{"formula": "KPtF6", "sg": "R-3m", "xc": "BLYP", "near-Fermi-level density of states (DOS, window half-width ≈ 0.4 eV) [states/eV per atom]": 0.874}
{"formula": "Au₅Ag₂In₆Sb₂ (gold silver indium antimonide)", "sg": "No. 1", "case": "substitutional tin impurity at the indium site (site 4 of 6), sublattice concentration 1/12", "xc": "DFT (PBEsol)", "near-Fermi-level density of states (DOS, window half-width ≈ 0.4 eV) [states/eV per atom]": 0.322}
{"formula": "Sr2ZnIn2", "sg": "C2/m", "case": "neutral Sr vacancy (8-fold site), 30-atom cell", "xc": "r²SCAN+SOC", "near-Fermi-level density of states (DOS, window half-width ≈ 0.4 eV) [states/eV per atom]": 0.617}
{"formula": "HfTaSn₂S₈ (hafnium tantalum tin sulfide)", "sg": "No. 12", "case": "substitutional bismuth impurity at the tin site, sublattice concentration 1/4", "xc": "rVV10", "near-Fermi-level density of states (DOS, window half-width ≈ 0.4 eV) [states/eV per atom]": 0.327}
{"formula": "TiTa₂V₃C₃ (titanium tantalum vanadium carbide)", "sg": "No. 156", "xc": "hybrid DFT (HSE06)", "near-Fermi-level density of states (DOS, window half-width ≈ 0.4 eV) [states/eV per atom]": 0.368}
{"formula": "WRuGe₂ (tungsten ruthenium germanide)", "sg": "No. 225", "xc": "HISS", "near-Fermi-level density of states (DOS, window half-width ≈ 0.4 eV) [states/eV per atom]": 0.938}
{"formula": "Cr-Ir compound CrIr₃", "sg": "No. 221", "case": "substitutional silicon impurity at the chromium site, sublattice concentration 1/8", "xc": "DFT (PBEsol)", "near-Fermi-level density of states (DOS, window half-width ≈ 0.4 eV) [states/eV per atom]": 0.738, "spin polarization near the Fermi level [%]": 29.99, "largest single-site spin moment (m_max) [Bohr magnetons]": 1.666}
{"formula": "AgAl6", "sg": "R-3m", "case": "Cd substituting for Ag, 1 in 4", "xc": "DFT (LDA)", "near-Fermi-level density of states (DOS, window half-width ≈ 0.4 eV) [states/eV per atom]": 0.351}
{"formula": "HfNb₃WC₅ (hafnium niobium tungsten carbide)", "sg": "No. 160", "xc": "hybrid DFT (HSE06)", "near-Fermi-level density of states (DOS, window half-width ≈ 0.4 eV) [states/eV per atom]": 0.243}
{"formula": "Hf2TaZr3GaBi2", "sg": "Amm2", "xc": "vdW-DF3-opt2", "near-Fermi-level density of states (DOS, window half-width ≈ 0.4 eV) [states/eV per atom]": 0.648}
{"formula": "Cu-Al compound CuAl₃", "sg": "No. 139", "case": "substitutional mercury impurity at the aluminum site (site 1 of 2), sublattice concentration 1/24", "xc": "DFT (r2SCAN)", "near-Fermi-level density of states (DOS, window half-width ≈ 0.4 eV) [states/eV per atom]": 0.349}
{"formula": "Sc-Zn-In compound Sc₂Zn₃In₃", "sg": "No. 47", "case": "substitutional niobium impurity at the scandium site, sublattice concentration 1/8", "xc": "r²SCAN+SOC", "near-Fermi-level density of states (DOS, window half-width ≈ 0.4 eV) [states/eV per atom]": 0.391}
{"formula": "La₅CSe₄", "sg": "No. 79", "case": "substitutional phosphorus impurity at the selenium site, sublattice concentration 1/12", "xc": "hybrid DFT (HSE06)", "near-Fermi-level density of states (DOS, window half-width ≈ 0.4 eV) [states/eV per atom]": 0.350}
{"formula": "Ca-Mg-Ag compound Ca₃Mg₂Ag", "sg": "No. 12", "xc": "DFT (r2SCAN)", "near-Fermi-level density of states (DOS, window half-width ≈ 0.4 eV) [states/eV per atom]": 0.738}
{"formula": "SnCSi6", "sg": "I212121", "xc": "DFT (PBEsol)", "near-Fermi-level density of states (DOS, window half-width ≈ 0.4 eV) [states/eV per atom]": 0.090}
{"formula": "V₆GeSb", "sg": "No. 200", "case": "substitutional zinc impurity at the germanium site, sublattice concentration 1/4", "xc": "HSEsol", "remark": "doubtful: the cell isn't fully relaxed", "near-Fermi-level density of states (DOS, window half-width ≈ 0.4 eV) [states/eV per atom]": 0.781}
{"formula": "Ni-Ag-Cu-Al compound Ni₂Ag₂Cu₂Al₉", "sg": "No. 156", "case": "substitutional iron impurity at the copper site (site 2 of 2), sublattice concentration 1/6", "xc": "GAM", "near-Fermi-level density of states (DOS, window half-width ≈ 0.4 eV) [states/eV per atom]": 0.249}
{"formula": "RuO2", "sg": "Pa-3", "xc": "v2-sregTM", "near-Fermi-level density of states (DOS, window half-width ≈ 0.4 eV) [states/eV per atom]": 0.527}
{"formula": "Pd-Au-Al compound Pd₂AuAl", "sg": "No. 123", "case": "substitutional copper impurity at the palladium site, sublattice concentration 1/16", "xc": "r²SCAN+SOC", "near-Fermi-level density of states (DOS, window half-width ≈ 0.4 eV) [states/eV per atom]": 0.312}
{"formula": "SrYPt2P2", "sg": "P-3m1", "case": "neutral B interstitial, 24-atom cell", "xc": "DFT (LDA)", "near-Fermi-level density of states (DOS, window half-width ≈ 0.4 eV) [states/eV per atom]": 0.358}
{"formula": "PtSe (platinum selenide)", "sg": "No. 225", "xc": "hybrid DFT (HSE06)", "near-Fermi-level density of states (DOS, window half-width ≈ 0.4 eV) [states/eV per atom]": 0.373}
{"formula": "delta-AuSn", "case": "substitutional tungsten impurity at the gold site, sublattice concentration 1/16", "xc": "DFT (r2SCAN)", "near-Fermi-level density of states (DOS, window half-width ≈ 0.4 eV) [states/eV per atom]": 0.421}
{"formula": "Ir4Ag3", "sg": "Fmmm", "xc": "DFT (r2SCAN)", "near-Fermi-level density of states (DOS, window half-width ≈ 0.4 eV) [states/eV per atom]": 0.678}
{"formula": "Ni-Cu-Al compound Ni₂Cu₄Al₉", "sg": "No. 164", "xc": "hybrid DFT (HSE06)", "near-Fermi-level density of states (DOS, window half-width ≈ 0.4 eV) [states/eV per atom]": 0.182}
{"formula": "ordered Hf₀.₅Zr₀.₅Al₂", "sg": "No. 216", "xc": "hybrid DFT (HSE06)", "near-Fermi-level density of states (DOS, window half-width ≈ 0.4 eV) [states/eV per atom]": 0.248}
{"formula": "La2Au3Cu", "sg": "Pmm2", "case": "Cd substituting for Au (next to 3 Au), 1 in 12", "xc": "DFT (r2SCAN)", "near-Fermi-level density of states (DOS, window half-width ≈ 0.4 eV) [states/eV per atom]": 0.675}
{"formula": "ordered Zr₂Ga₀.₅Al₀.₅", "sg": "No. 124", "case": "substitutional lead impurity at the gallium site, sublattice concentration 1/4", "xc": "DFT (PBEsol)", "near-Fermi-level density of states (DOS, window half-width ≈ 0.4 eV) [states/eV per atom]": 1.050}
{"formula": "Ca₈Sb₅Te", "sg": "No. 82", "case": "substitutional arsenic impurity at the antimony site (site 1 of 2), sublattice concentration 1/10", "xc": "LAK", "near-Fermi-level density of states (DOS, window half-width ≈ 0.4 eV) [states/eV per atom]": 0.453}
{"formula": "V5Ga3", "sg": "I-4m2", "case": "neutral Ga vacancy (next to 2 Ga and 10 V), 32-atom cell", "xc": "DFT (PBEsol)", "near-Fermi-level density of states (DOS, window half-width ≈ 0.4 eV) [states/eV per atom]": 0.847}
{"formula": "Hf-Pd-In compound Hf₆PdIn₂", "sg": "No. 189", "xc": "DFT (PBEsol)", "near-Fermi-level density of states (DOS, window half-width ≈ 0.4 eV) [states/eV per atom]": 0.955}
{"formula": "La5Cu2Bi", "sg": "I4/mcm", "case": "Sn substituting for Bi, 1 in 4", "xc": "DFT (r2SCAN)", "near-Fermi-level density of states (DOS, window half-width ≈ 0.4 eV) [states/eV per atom]": 1.119}
{"formula": "Y₄SnTe₄ (yttrium tin telluride)", "sg": "No. 12", "case": "substitutional cadmium impurity at the yttrium site (next to 1 Sn and 5 Te), doped with 4.17% cadmium", "xc": "DFT (LDA)", "near-Fermi-level density of states (DOS, window half-width ≈ 0.4 eV) [states/eV per atom]": 0.200}